{"formula": "K2TiSi4O11", "sg": "I4, No. 79", "xc": "at 0 K, r²SCAN", "maximum r_ij^S [pm/V]": 5.28, "n³r^S in the optimum orientation [pm/V]": 23.5, "max. n³r^S/ε (ε parallel to the field) [pm/V]": 3.96}
{"formula": "Cs2MnCrBr6", "sg": "I4/mmm, No. 139", "xc": "r²SCAN+U+rVV10", "ρ_calc [g cm⁻³]": 4.57}
{"formula": "ZrIBr", "sg": "P-6m2, No. 187", "case": "temperature: 300", "xc": "r²SCAN+rVV10", "lattice thermal conductivity along the most conductive direction at room temperature (dispersion-corrected r2SCAN) [W m-1 K-1]": 16.2, "r2SCAN BTE phonon thermal conductivity κ_ph in the direction of poorest heat conduction at room temperature [W m-1 K-1]": 0.80, "maximum-to-minimum directional phonon thermal conductivity ratio at room temperature from vdW-corrected r²SCAN": 20.4, "direction-averaged phonon thermal conductivity of the isotopically pure crystal at room temperature from the Boltzmann transport equation with r2SCAN [W m-1 K-1]": 11.23, "mean relative phonon linewidth at room temperature (dispersion-corrected r2SCAN) [%]": 0.6, "relative coherence contribution to the lattice thermal conductivity at room temperature (BTE, r2SCAN) [%]": 0.0}
{"formula": "mercuric sulfate", "sg": "Pmn2_1, No. 31", "xc": "DFT (PBEsol)", "E_f [eV atom⁻¹]": -1.10, "expt.": "formation enthalpy = -1.222 eV/atom (298 K)"}
{"formula": "Ni3CdInS2", "sg": "R-3m, No. 166", "xc": "DFT (PBEsol)", "magnetic moment per atom [μ_B/atom]": 0.00}
{"formula": "Cd7In2Te10", "sg": "C2, No. 5", "xc": "r²SCAN+rVV10", "ρ_calc [g cm⁻³]": 5.74, "energy relative to competing phases [meV per atom]": 5, "cohesion energy [eV atom⁻¹]": 2.58}
{"formula": "Tl4MgTe3", "sg": "I4/mcm, No. 140", "xc": "r²SCAN+rVV10", "ρ_calc [g cm⁻³]": 8.33, "energy relative to competing phases [meV per atom]": 67, "cohesion energy [eV atom⁻¹]": 2.77, "total density of states (TDOS) at E_F [per eV per atom]": 0.01}
{"formula": "RbBrF2", "sg": "R-3m, No. 166", "xc": "r²SCAN+rVV10", "mean atomic volume [Å3/atom]": 26.1}
{"formula": "BaTb2MgO5", "sg": "Immm, No. 71", "xc": "DFT (r2SCAN)", "ρ_calc [g cm⁻³]": 7.44, "energy relative to competing phases [meV per atom]": 8}
{"formula": "Na3TlGeO4", "sg": "P2_12_12_1, No. 19", "xc": "DFT-LDA", "magnetic moment per atom [μ_B/atom]": 0.00}
{"formula": "NaMgAs", "sg": "P63mc", "xc": "r²SCAN+rVV10", "magnetic moment per atom [μ_B/atom]": 0.00}
{"formula": "BaHgGe", "sg": "P6_3/mmc, No. 194", "xc": "DFT (r2SCAN)", "ρ_calc [g cm⁻³]": 7.47, "energy relative to competing phases [meV per atom]": -14, "cohesion energy [eV atom⁻¹]": 2.75, "total density of states (TDOS) at E_F [per eV per atom]": 0.13}
{"formula": "Na2Mg(CO3)2", "sg": "R-3", "xc": "DFT (r2SCAN)", "remark": "without LO-TO splitting", "highest phonon wavenumber at q = 0 (without LO–TO splitting) [1/cm]": 1450}
{"formula": "La3S4", "sg": "I-43d", "xc": "DFT (PBEsol)", "mean linear thermal expansion coefficient at room temperature (full QHA, PBEsol) [10⁻⁶/K]": 15.3, "proportion of the expansion from γ > 0 modes offset by γ < 0 modes at room temperature in PBEsol [%]": 0.0, "expt.": "linear thermal expansion coefficient = 11.4 10⁻⁶/K"}
{"formula": "Rb2NaSc(BO3)2", "sg": "P-3m1, No. 164", "xc": "r²SCAN, on the structure from HSE06", "ε_∞ (r2SCAN)": 3.01}
{"formula": "Sb2TeS2", "sg": "P2_1/c, No. 14", "xc": "r²SCAN+rVV10", "low-frequency dielectric constant": 20.0}
{"formula": "BaZnSb2", "sg": "I4/mmm", "xc": "r²SCAN+rVV10", "magnetic moment per atom [μ_B/atom]": 0.00}
{"formula": "RhIr6Pt", "sg": "Fm-3m, No. 225", "xc": "DFT (r2SCAN)", "mean atomic volume [Å3/atom]": 14.3}
{"formula": "YP2O6F", "sg": "C2, No. 5", "xc": "DFT-LDA", "computed band gap [eV]": 5.43}
{"formula": "Ba3ThB24", "sg": "Im-3m, No. 229", "xc": "DFT (r2SCAN)", "mean atomic volume [Å3/atom]": 10.7}
{"formula": "α-rubidium azide", "xc": "r²SCAN+rVV10", "pressure derivative of the average refractive index (dn/dP) [10⁻³ per GPa]": 19.40, "maximum stress-optic coefficient [per TPa]": 28.7, "maximum acousto-optical figure of merit n⁶p²/(ρv³) for longitudinal sound waves [10⁻¹⁵ s³/kg]": 15.65, "maximum Brillouin figure of merit n⁷p²/(ρv) [10⁻⁹ m² s/kg]": 376.6}
{"formula": "ilmenite-type lithium metaarsenate", "xc": "DFT (r2SCAN)", "ρ_calc [g cm⁻³]": 4.54, "energy relative to competing phases [meV per atom]": -39, "cohesion energy [eV atom⁻¹]": 4.31, "expt.": "LiAsO3 (C2/c): density = 3.66 g/cm³ (single crystal, pycnometry)"}
{"formula": "tetragonal barium tungstate", "xc": "hybrid DFT (HSE06)", "E_f [eV atom⁻¹]": -2.69, "expt.": "formation enthalpy = -402 kcal/mol (298 K)"}
{"formula": "bismuth selenide", "sg": "R-3c, No. 167", "xc": "DFT (r2SCAN)", "ρ_calc [g cm⁻³]": 6.91, "energy relative to competing phases [meV per atom]": 65, "cohesion energy [eV atom⁻¹]": 2.80, "expt.": "Bi2Se3 (R-3m): density = 7.66 g/cm³, cohesive energy = 2.62 eV per atom (heats of formation)"}